Compound & Symmetry & System & Functional & Remark & Result \\
\hline
amorphous In-Ga-Zn oxide (In:Ga:Zn = 1:2:1) & - & Zn atom (bonded to 3 O and 1 H; to 4 O without the defect; 1.73 Å from the defect) at an O vacancy holding one H (charge -1; as H on metal; the missing O was bonded to 1 In and 2 Zn; nearest metals Zn at 1.7 Å, Zn at 1.9 Å, In at 2.3 Å, Ga at 3.3 Å and Ga at 3.7 Å) & HSE06 on r2SCAN geometries & such values missed their lab check; a learned potential made the glass; metals trap two of the electrons, and in HSE06 such forms are almost never as stable as charge +1 & C_Q (e²qQ/h) of ⁶⁷Zn 17.7 MHz \\
amorphous In-Zn oxide (In:Zn = 2:1) & - & In atom (neighbours O at 2.05, 2.12, 2.15 and 2.22 Å; H at 1.89 Å; nearest metal In at 3.13 Å; 1.89 Å from the defect) at an O vacancy holding one H (charge +1; as H on metal; the missing O was bonded to 3 In and 1 Zn; nearest metals In at 2.0 Å, Zn at 2.2 Å, In at 2.2 Å, In at 2.7 Å and Zn at 3.3 Å) & LAK on r2SCAN geometries & such values missed their lab check, which had only other elements; a learned potential made the glass; the sign means little, as η is near 1 & C_Q (e²qQ/h) of ¹¹⁵In 149 MHz; electric field gradient asymmetry parameter 0.97 \\
amorphous gallium-zinc oxide (5:1 Ga:Zn) & - & O atom (bonded to 3 Ga; 2.75 Å from the defect) at an O vacancy holding two H (charge +2; as one H on metal and a hydroxyl; the missing O was bonded to 3 Ga; nearest metals Ga at 1.8 Å, Ga at 2.0 Å, Ga at 2.2 Å, Ga at 3.1 Å and Zn at 3.6 Å) & r2SCAN & such values missed their lab check; a learned potential made the glass & oxygen-17 quadrupolar coupling C_Q 5.27 MHz; electric field gradient asymmetry parameter 0.39 \\
cubic GaAs & F-43m & Ga-site Be impurity at the Lomer edge dislocation with As core, Burgers vector 1/2⟨110⟩, line along ⟨110⟩, glide plane (001), core structure: 5/7 ring, one defect per 16.0 Å of line & r2SCAN & the crystal between the cell's cores is strongly sheared & distance between Be and its closest neighboring atom at the core, charge -1 2.16 angstrom; q_Löwdin(Be) at the dislocation core, defect charge q = -1 1.38 e; distance from the dislocation core center to the most stable site, q = -1 3.3 angstrom; ΔV/V (Voronoi) of its most favorable site in the clean core (q = -1) -6.4 % \\
(OH + H)/Si(100)-(2×1) with one pair on every dimer and all pairs oriented alike along the row & - & band of the Si-O stretch of O bonded to Mo and Si (mixed with the antisymmetric Mo-O stretch of O bonded to Mo and Si; the lower in wavenumber of 2 such; one mode per cell) at the reacting site after the step O-H* + O-MoO2Cl* → (O)2MoO2* + HCl (earlier: MoO2Cl2 binds at O-H and loses Cl as HCl), 1.2 nm² cell & rev-vdW-DF2 & not checked against measurements; the product may have lower forms & out-of-plane IR intensity per cell 0.0 km/mol \\
BAs (F-43m) at 6.25% C occupancy of the As site (2.3×10²¹ C atoms per cm³) & - & periodic array of neutral dopants, at the undoped r2SCAN lattice, no spin-orbit coupling & HSE06 on r2SCAN geometries & not checked against measurements & folding-corrected band slope dE/dk at the Fermi surface relative to the undoped band's 1; retained spectral weight (unfolded band, Fermi surface) 95 %; site-projected band weight on C (Fermi surface) 2.7 %; projection of the pristine host band onto the atom the dopant replaces, at the Fermi surface 3.5 % \\
dissociation of adsorbed H2 into 2 adsorbed H on Mo(110) precovered with 2.3 ethylbenzene per nm² & - & 1.75 nm² cell, PhEt: ethylbenzene & harmonic transition-state theory on r2SCAN+rVV10//rev-vdW-DF2 & the same calculation in rev-vdW-DF2 missed its lab check on clean surfaces' barriers; any barrier to entering the layer is left out & log10 of the reactive sticking coefficient at 300 °C, neglecting site blocking by the layer 0.0 \\
Si adatom on Ag(100) & - & - & RPBE & not checked against measurements & energy of adsorption from the free atom (negative for stable adsorption) -3.487 eV \\
ZnTe (F-43m) at 6.25% Cu occupancy of the Zn site (1.1×10²¹ Cu atoms per cm³) & - & periodic array of neutral dopants, at the undoped r2SCAN+rVV10 lattice, no spin-orbit coupling & LAK on r2SCAN geometries & not checked against measurements & mean energy of the Cu d level in the valence band (above the valence band edge) -0.61 eV; bottom of the Cu d level in the valence band (above the valence band edge) -0.86 eV; top of the Cu d level in the valence band (above the valence band edge) -0.33 eV; filling of the Cu d level in the valence band 100 %; share on Cu of the Cu d level in the valence band 35 % \\
fluorinated (111)-oriented slab of bixbyite In2O3 with 3.4 × 10¹⁴ fluorine atoms per cm² & - & reaction In(dmae)* + F* + Hdmae(g) → In(dmae)2* + HF(g) (dmae = 2-dimethylaminoethoxide) at a top In atom (originally bonded to 3 O and 3 F), 1.78 nm² cell & rev-vdW-DF2//r2SCAN+rVV10 & not checked against measurements; a state may be metastable; crowded by its periodic images & reaction energy ΔE for taking up the ligand -0.04 eV \\
the gas-phase protolysis Rh(acac)(cod) + H2O2 → Rh(OOH)(cod) + Hacac & - & Hacac: acetylacetone (enol), acac: acetylacetonate, cod: 1,5-cyclooctadiene & collision-limit rate theory on r2SCAN-D4//ωB97X-D3(BJ) & the same calculation in ωB97M-V missed its lab check on rates; no saddle was found, and the real rate may be far lower; a second search found a slower path, over a saddle & upper bound on log10 k_HPL at 100 °C (k in cm³/molecule/s) -19.9; upper bound on log10 k_HPL at 200 °C (k in cm³/molecule/s) -17.4; upper bound on log10 k_HPL at 300 °C (k in cm³/molecule/s) -15.7; upper bound on log10 k_HPL at 400 °C (k in cm³/molecule/s) -14.4 \\
reaction Cu(hfac)(cod)* → Cu(cyclo[CH2CH2CHCHCH2CHCHCH])(hfac)* + H* on Al/Cu-terminated θ-CuAl2(101) & - & cod: 1,5-cyclooctadiene, hfac: hexafluoroacetylacetonate & rev-vdW-DF2 & it probably has a faster way to split; further bonds break past the saddle & length of the breaking C-H bond in the transition state 1.61 angstrom; transition-state imaginary-mode wavenumber with immobile slab atoms, sign dropped 1011 1/cm; transition-state net Bader charge of the adsorbate -2.27 e; zero-point energy contribution to the forward activation barrier -0.22 eV \\